Simulation summary

ordered Sn0.5Ge0.5O [Pc], -0.5% biaxial strain in the (010) plane by r2SCAN+rVV10 → onset of strong absorption (10 per μm) 3.183 eV, reflectance at 589 nm 21.11 %, refractive index at 589 nm 2.700, extinction coefficient at 589 nm 0.000, refractive index at 193 nm 1.669, extinction coefficient at 193 nm 1.296
B3 MgSe, -3% biaxial strain in the (001) plane by r2SCAN → onset of strong absorption (10 per μm) 4.609 eV, reflectance at 589 nm 14.20 %, refractive index at 589 nm 2.210, extinction coefficient at 589 nm 0.000, refractive index at 193 nm 2.055, extinction coefficient at 193 nm 1.907; vs observed: unstrained MgSe (rock salt, Fm-3m): refractive index 2.44 (at 589 nm)